DFT results

| crystal | space group | theory | energy of formation [eV/atom] |
|---|---|---|---|
| GeTeSe | I212121 | r2SCAN+rVV10 | -0.15 |
| Tl2Ag2TeS | Pm | r2SCAN+rVV10 | -0.24 |
| Rb<sub>3</sub>Mo<sub>2</sub>I<sub>9</sub> | R3m | r2SCAN+rVV10 | -0.93 |
| Rb<sub>2</sub>PdS<sub>6</sub> | P4<sub>2</sub>/m | r2SCAN+rVV10 | -0.65 |
| MnAlO3(OH) | Pmn21 | r2SCAN+U | -2.24 |
| LiBe(CO3)F | R3 | HSE06 | -2.32 |
| CsPd<sub>2</sub>Sb<sub>2</sub> | C2/m | r2SCAN+rVV10 | -0.51 |
| NbReNi<sub>2</sub>B<sub>2</sub> | Pmc2<sub>1</sub> | PBE | -0.43 |
| Na6MnS4 | P63mc | r²SCAN | -1.27 |
| KAgS | P4/nmm | r2SCAN+rVV10 | -0.77 |
| Cs<sub>3</sub>NaSn<sub>4</sub> | Cmcm | PBE | -0.26 |
| Ba<sub>2</sub>LuCuO<sub>4</sub> | P4/mmm | r²SCAN | -2.74 |
| BaAu2SiS4 | I-42m | HSE06 | -0.86 |
| Li<sub>6</sub>Tc<sub>4</sub>O<sub>17</sub> | R-3 | r²SCAN | -1.77 |
| BeThO<sub>3</sub> | Pm-3m | r²SCAN | -3.31 |
| BeFe<sub>2</sub>Se<sub>4</sub> | I-4 | r2SCAN+rVV10 | -0.45 |
| HfSeS | P3m1 | r²SCAN | -1.69 |
| Cs2LiMoF5 | P4/mmm | r2SCAN+U | -2.74 |
| Mn<sub>5</sub>As<sub>2</sub>Se<sub>2</sub> | P3m1 | r2SCAN+rVV10 | -0.58 |
| Pt<sub>2</sub>CrO<sub>6</sub> | P2<sub>1</sub>/c | r2SCAN+U | -1.17 |
| AgBiTe<sub>2</sub> | P4/mmm | r2SCAN+rVV10 | -0.08 |
| Cr5O8 | P-1 | r2SCAN+U | -2.28 |
| CsSnF<sub>3</sub> | R3m | PBE | -2.49 |
| LiAlSeBr<sub>2</sub> | C222<sub>1</sub> | r²SCAN | -1.38 |